Simulation summary

* ordered Ba0.5Ca0.5Al4 (C2/m, monoclinic): DFT (PBE) average distance from the Ca site to its 16 nearest neighbors 3.510 Å